Calculated properties

* Tb3Au3Ga8 (Immm): RPBE (remark: −0.85 eV on another face) RPBE Ead(CO) -0.64 eV
* CsBiGeS4 (P21/c): HSE06 calculated energy band gap 2.58 eV [lab value: CsBiGeS4 (monoclinic): band gap 2.28 eV]
* Ag16Al15BTe8Se24 (110) surface (P1): r2SCAN surface energy 0.40 J/m2
* pyrite platinum diphosphide (100) surface: r2SCAN IP 5.58 eV
* RbLaSe2 (R-3m): HSE06 calculated min. direct gap 3.39 eV
* NaCl-type cadmium telluride (221) surface: r2SCAN+rVV10 (remark: perhaps lowered by a distortion) surface energy 0.47 J/m2
* ilmenite-type zinc metatitanate: r2SCAN m*_DOS,e 14.16 m₀, hole DOS mass 6.48 m₀, closest approach in energy of the next band to the lowest conduction band in the vicinity of the CBM 0.06 eV, electron effective mass in the lightest direction 2.96 m₀, m*e along the heaviest axis 7.01 m₀, energy of the lowest opposite-spin conduction state above the conduction band minimum 0.00 eV
* Zr4PdCd (102) surface (P4/mmm): r2SCAN WF 3.95 eV
* Bi2ZnB2O7 (bismuth zinc oxyborate) (Pba2): r2SCAN bulk modulus 103 GPa
* MgHg2Te3 (Cc): r2SCAN+rVV10 donor level depth EC − ED (hydrogenic model) 4.0 meV, effective donor Bohr radius aD 116.2 Å, effective static dielectric constant seen by a point charge 15.4
* Ba2ZnWO6 (barium zinc tungstate) (Fm-3m), (111) slab: r2SCAN (remark: may be polar) surface energy 1.53 J/m2
* CaAs2P (P-1): r2SCAN+rVV10 elastic shear modulus 31 GPa, E 77 GPa
* double perovskite Sr2ScNbO6 (P21/c): r2SCAN r2SCAN electronic dielectric constant 4.51
* ThMg16Al12 (I-43m): r2SCAN mean atomic volume 20.1 Å^3/atom
* Sc2Tc3Si4 (P21/c), B_{i}: r2SCAN Eb of one added B atom -0.66 eV, effective volume of one added boron atom 7.2 Å^3, M_tot(host cell + one B atom) − M_tot(host cell) 0.00 μ_B
* USb2O6 (C2/m): r2SCAN+U+rVV10 calculated energy band gap 1.42 eV
* chalcopyrite zinc silicon arsenide: r2SCAN+rVV10 density 4.75 g/cm3, decomposition energy (negative if stable) -111 meV/atom, atomisation energy per atom 3.42 eV atom⁻¹ [lab value: density 4.7 g/cm³ (chalcopyrite)]
* Ti3Cu2 (I4/mmm): r2SCAN density 6.10 g/cm3, decomposition energy (negative if stable) 56 meV/atom, atomisation energy per atom 4.44 eV atom⁻¹, density of states at the Fermi energy 1.11 per eV per atom
* Co (cobalt) (Fm-3m): r2SCAN+rVV10 bulk modulus 219 GPa [lab value: bulk modulus 187 GPa (fcc)]
* Ti2GeO6 (Ibam): r2SCAN+rVV10 density 3.09 g/cm3, decomposition energy (negative if stable) 172 meV/atom, atomisation energy per atom 6.16 eV atom⁻¹
* HfNi2Si3 (I4/mmm): r2SCAN mean atomic volume 13.8 Å^3/atom
* SmPdIn (P-62m): r2SCAN formation energy from the elements -0.90 eV atom⁻¹
* ordered Cd0.5Zn0.5Se (P-4m2): r2SCAN+rVV10 mean atomic volume 25.3 Å^3/atom
* Ti4O5 (I4/m): r2SCAN calculated energy band gap 0.00 eV
* CaMgFe2Ti2(PO4)6 (R3): r2SCAN+U elastic shear modulus 61 GPa, E 159 GPa
* Y3Pd7As4 (C2/m): r2SCAN formation energy from the elements -0.98 eV atom⁻¹
* Mg6SeS5 (C2/m), start: r²SCAN: GW (G₀W₀@r2SCAN) calculated energy band gap 4.53 eV
* Zr6MnBi2 (P-62m): r2SCAN density 8.30 g/cm3, decomposition energy (negative if stable) -25 meV/atom, atomisation energy per atom 5.00 eV atom⁻¹, density of states at the Fermi energy 0.55 per eV per atom
* Ti4Ni4Ge7 (411) surface (I4/mmm), spin-unpolarized: r2SCAN WF 4.66 eV
* Zn3TeSe2 (010) surface (Cc): HSE06, as a correction to r2SCAN+rVV10 ionization potential from the HSE06 hybrid functional 5.97 eV, depth of the HSE06 conduction band minimum below the vacuum level 3.62 eV
* VRh18Zn10B8 (P4/mbm): r2SCAN (remark: the magnetic order is undecided) magnetization M 0.02 μB per atom
* MgZr(BO3)2 (R-3), (01-12) surface: band alignment in G0W0 (on r2SCAN's bands) (remark: about 0.7 eV less on a face of like energy) G0W0 ionization potential 9.84 eV, electron affinity χ of the lowest-energy surface from G_0W_0 2.59 eV